According to r2SCAN on r2SCAN+rVV10 geometries, a C atom (bonded to 3 H and N; one of 3 alike) of intact adsorbed NMe3 on fluorinated m-HfO2(-111) at a coverage of 18.3 F atoms nm⁻² (surface coverage 0.76 nm⁻²) (remark: the surface is metastable, as it has a lower form; a bond of the surface opens) has a ground-state QTAIM charge of C of 0.27 e, a Bader charge on core-ionised C, counting the hole's positive charge of -0.81 e, a Bader electrons gained by the adsorbate upon core-hole creation (overestimates the charge transfer) of 0.11 and a range of initial-state C 1s core-level shifts among like atoms (max − min) of 0.16 eV.

According to r2SCAN on r2SCAN+rVV10 geometries, a C atom (bonded to O and W, and to 2 Co of the surface; one of 3 alike) of intact adsorbed W(CO)6 on bare Co(0001) (coverage 1.19 per nm²) (remark: at best metastable, as a reacted form is lower) has a ground-state QTAIM charge of C of 0.54 e, a Bader charge on core-ionised C, counting the hole's positive charge of -0.16 e and a Bader electrons gained by the adsorbate upon core-hole creation (overestimates the charge transfer) of 1.08.

According to r2SCAN on r2SCAN+rVV10 geometries, a C atom (bonded to 2 H, O and C; one of 4 alike) of intact adsorbed Si(OEt)4 on bare Ge(100), with buckled dimers (p(2×2)) (coverage 0.78 per nm²) has a ground-state QTAIM charge of C of 0.48 e, a Bader charge on core-ionised C, counting the hole's positive charge of -0.57 e, a Bader electrons gained by the adsorbate upon core-hole creation (overestimates the charge transfer) of 0.13 and a range of initial-state C 1s core-level shifts among like atoms (max − min) of 0.29 eV.

At the r2SCAN on r2SCAN+rVV10 geometries level, a C atom (in C5H5Ru; bonded to H, 2 C and Ru; one of 5 alike) of reacted RuCp2 (split into C5H5Ru (on Rh) and C5H5 (on Rh)) on bare Rh(111) (coverage 1.01 per nm²) (remark: other products may be lower) shows a ground-state QTAIM charge of C of -0.13 e, a Bader charge on core-ionised C, counting the hole's positive charge of -1.24 e and a Bader electrons gained by the adsorbate upon core-hole creation (overestimates the charge transfer) of 0.87.

According to r2SCAN on r2SCAN+rVV10 geometries, a C atom (in C4H10AlO3; bonded to 2 H, O and C) of the adsorbed product of the step O-AlEt2* + O3 → O-AlEt(CH2CH2-OOOH)* (earlier: AlEt3 monomer binds at O-H and loses Et as C2H6) on SiO2(101) (α-cristobalite, single SiOH: 4.9 nm⁻²) (surface coverage 0.61 nm⁻²) (remark: the product may have lower forms) has a ground-state QTAIM charge of C of 0.44 e, a Bader charge on core-ionised C, counting the hole's positive charge of -0.61 e and a Bader electrons gained by the adsorbate upon core-hole creation (overestimates the charge transfer) of 0.08.

At the r2SCAN on r2SCAN+rVV10 geometries level, a C atom (in C8H23HfN4; bonded to 2 H and N, and to C of the surface) of reacted Hf(NMe2)4 (split into C8H23HfN4 (on C) and H (on C)) on bare diamond(100), with symmetric dimers (2×1) (surface coverage 0.99 nm⁻²) (remark: other products may be lower) shows a ground-state QTAIM charge of C of 0.25 e, a Bader charge on core-ionised C, counting the hole's positive charge of -0.77 e and a Bader electrons gained by the adsorbate upon core-hole creation (overestimates the charge transfer) of 0.66.

At the r2SCAN on r2SCAN+rVV10 geometries level, a C atom (bonded to H, 2 C and Ru, and to Mo of the surface; C-C 1.43 to 1.50 Å, C-Ru 2.25 Å, C-surface Mo 2.55 Å) of intact adsorbed (benzene)(1,3-cyclohexadiene)ruthenium on bare Mo(110) (coverage 0.89 per nm²) (remark: partly dissociated, with a bond stretched by over 18%) shows a ground-state QTAIM charge of C of -0.21 e, a Bader charge on core-ionised C, counting the hole's positive charge of -1.21 e and a Bader electrons gained by the adsorbate upon core-hole creation (overestimates the charge transfer) of 0.87.

At the r2SCAN on r2SCAN+rVV10 geometries level, a C atom (in C8H12Pt; bonded to 2 H and C, and to Si of the surface) of reacted Pt(MeCp)Me3 (split into C9H15Pt (on N and Si) and H (on N)) on clean β-Si3N4(0001) surface (surface coverage 0.67 nm⁻²) (remark: the surface is metastable, as it has a lower form; other products may be lower) shows a ground-state QTAIM charge of C of -0.62 e, a Bader charge on core-ionised C, counting the hole's positive charge of -1.39 e and a Bader electrons gained by the adsorbate upon core-hole creation (overestimates the charge transfer) of 0.26.

At the r2SCAN on r2SCAN+rVV10 geometries level, a C atom (in CH2O; bonded to H and O, and to W of the surface) of reacted HCOOH (split into CH2O (on W) and O (on W)) on W(110), with half a layer of O in threefold hollows (2×1) (coverage 0.88 per nm²) (remark: other products may be lower) shows a ground-state QTAIM charge of C of 0.22 e, a Bader charge on core-ionised C, counting the hole's positive charge of -0.54 e and a Bader electrons gained by the adsorbate upon core-hole creation (overestimates the charge transfer) of 1.02.

According to r2SCAN on r2SCAN+rVV10 geometries, a C atom (bonded to 3 H and C) of intact adsorbed BuOH on hydroxylated monoclinic ZrO2(-111), with 4.5 bridging OH per nm² (coverage 0.75 per nm²) (remark: a bond of the surface opens) has a ground-state QTAIM charge of C of -0.04 e, a Bader charge on core-ionised C, counting the hole's positive charge of -1.11 e and a Bader electrons gained by the adsorbate upon core-hole creation (overestimates the charge transfer) of 0.09.

According to r2SCAN on r2SCAN+rVV10 geometries, a C atom (bonded to 3 H and C) of intact adsorbed BuSH on bare anatase TiO2(101) (coverage 0.86 per nm²) has a ground-state QTAIM charge of C of 0.15 e, a Bader charge on core-ionised C, counting the hole's positive charge of -1.08 e and a Bader electrons gained by the adsorbate upon core-hole creation (overestimates the charge transfer) of 0.08.

At the r2SCAN on r2SCAN+rVV10 geometries level, a C atom (in C6H14N; bonded to H, N and 2 C; one of 2 alike) of the adsorbed product of the step SiH3(NiPr2) → SiH3* + NiPr2* on adsorbate-free Cu (111) facet (surface coverage 1.14 nm⁻²) (remark: the product may have lower forms) shows a ground-state QTAIM charge of C of 0.34 e, a Bader charge on core-ionised C, counting the hole's positive charge of -0.71 e and a Bader electrons gained by the adsorbate upon core-hole creation (overestimates the charge transfer) of 0.57.